{"formula": "In3AsSb2", "sg": "P-3m1, #164", "case": "P-3m1 ordered phase, 17% dissimilar pairs", "xc": "MS-PBEl", "remark": "doubtful: it includes the strain energy of another functional's geometry", "energy relative to the P-3m1 order with 33% unlike pairs [meV/atom]": 0.767}
{"formula": "Sn3S2Se4", "sg": "P3m1, #156", "xc": "LDA", "remark": "doubtful: it includes the strain energy of another functional's geometry", "energy relative to the P-3m1 order with 33% unlike pairs [meV/atom]": -0.269}